Calculated properties

| Formula | Symmetry | Method | Result |
|---|---|---|---|
| MgMn4O8 | P-1 | r2SCAN+U | 3d orbital population per Mn atom (occupied states) 4.9; Mn 3d-band center vs. VBM (occupied states) -4.29 eV; 2p orbital population per O atom (occupied states) 5.0; O 2p-band center vs. VBM (occupied states) -3.80 eV |
| ScCu4 | I4/m | DFT (r2SCAN) | Re εr at 633 nm wavelength -4.9; ε2 at 633 nm 26 |